Simulation summary

- molybdenum disulfide, S recoil, 2H, bonded to 3 Mo, 150 atoms at 0 K, r2SCAN+rVV10 lattice, kick [0.8 -1 0.2 -0.14], 60° off bond, 1.4 Å impact parameter with the S atom 2.8 Å ahead: r2SCAN molecular dynamics (remark: not checked against measurements; from the kinematics of one head-on collision with a free atom) kinematic threshold energy E_th of incident H ions for any lasting lattice damage 106 eV, kinematic threshold energy E_th of incident He ions for any lasting lattice damage 31.7 eV, kinematic threshold energy E_th of incident B ions for any lasting lattice damage 16.6 eV, kinematic threshold energy E_th of incident F ions for any lasting lattice damage 13.4 eV, kinematic threshold energy E_th of incident Ar ions for any lasting lattice damage 12.7 eV, kinematic threshold energy E_th of incident As ions for any lasting lattice damage 14.9 eV
- InGaAs2, In recoil, CuAu-ordered zinc-blende lattice, recoiling atom coordinated by 4 As, 144-atom supercell at 0 K, launched roughly 3° away from [100] (56° from the nearest bonded neighbour), 1.9 Å impact parameter on the As atom 4.5 Å ahead: r2SCAN molecular dynamics (remark: not checked against measurements; from the kinematics of one head-on collision with a free atom) kinematic threshold energy E_th of incident H ions for any lasting lattice damage 522 eV, kinematic threshold energy E_th of incident He ions for any lasting lattice damage 138 eV, kinematic threshold energy E_th of incident B ions for any lasting lattice damage 57.2 eV, kinematic threshold energy E_th of incident F ions for any lasting lattice damage 36.9 eV, kinematic threshold energy E_th of incident Ar ions for any lasting lattice damage 23.5 eV, kinematic threshold energy E_th of incident As ions for any lasting lattice damage 18.8 eV